Q: What does r2SCAN with semicore states give for an In atom (bonded to 6 O at 2.12 to 2.35 Å) in melt-quenched amorphous InGaZnO4 (quench rate 270 K/ps) (quenched structure 3, no defects) (remark: such values missed their lab check, which had only other elements; a learned potential made the glass; the sign means little, as η is near 1)?
A: The ¹¹⁵In quadrupolar coupling constant C_Q is 175 MHz.